DFT results

LDA predicts that tetragonal Au3Li in P4/mmm, #123 (constrained to the Au3Zn lattice) has a density of states within about 0.2 eV of the Fermi level of 0.301 states/eV per atom.

HSE06 predicts that orthorhombic B3NP2 in Imm2, #44 has a calculated smallest direct gap of 1.981 eV.

PBEsol predicts that orthorhombic GeNb3C3Sn in Amm2, #38 has a lowest optical phonon at the zone centre (negative if imaginary) of 68.81 cm⁻¹.

SevenNet-0+D3(BJ) (machine-learned potential) gives monoclinic ordered Hf0.5Zr0.5GeO4 in Cm, #8 a shear modulus (Hill average) of 53.40 GPa, a Young's modulus (Hill average) of 145.4 GPa, a Poisson's ratio (Hill average) of 0.361, a longitudinal speed of sound in a polycrystal of 6.393 km/s, a transverse speed of sound in a polycrystal of 2.979 km/s and an elastic Debye temperature of 430.5 K.

MACE-MPA-0 (machine-learned potential) predicts that monoclinic Sr3LaO4 in C2/m, #12 has a volume of 18.2 Å³ per atom.

TASK predicts that triclinic Lu5ScWO12 in P1, #1 has a calculated band gap of 3.61 eV.

MACE-MPA-0 (machine-learned potential) predicts that Cu2CdSnSTe3 in Cm has a lowest optical phonon at the zone centre (negative if imaginary) of 45.59 cm⁻¹.

MACE-MPA-0 (machine-learned potential) predicts that orthorhombic Ag3H2F in Immm, #71 (P = 1.5 GPa) has a volume of 12.5 Å³ per atom.

r2SCAN gives rhombohedral CuMoF6 in R-3, #148 a density of 4.458 g/cm³, a mean distance to the nearest neighbour of 1.946 Å, a lattice constant c of 14.12 Å and a mean distance from the Cu site to its 6 nearest neighbours of 2.060 Å.

PBEsol gives rhombohedral AlBN2 in R3m, #160 (+1% equibiaxial strain in (0001)) a calculated smallest direct gap of 3.850 eV.

BLYP predicts that rhombohedral potassium metaniobate has a calculated band gap of 2.35 eV.

HSE06 gives monoclinic GaAl4As2N3 in C2, #5 (constrained to the GaAl4P2N3 lattice) a calculated smallest direct gap of 2.169 eV.